compound & space group & system & method & remark & PL FWHM (0 K, electron capture, initial charge +2) [eV] \\
\hline
monoclinic hafnium dioxide & P2₁/c & pair made of an O monovacancy and a Ca dopant on a Hf site, 3-coordinate O site, mean O–Hf bond length 2.08 Å, spin-only moments 0 μB (charge +2) and 1 μB (charge +1), charge +1 in a higher-lying local minimum & DD-r²SCAN & one charge is never the lowest (negative U); such values missed their lab check & 0.49 \\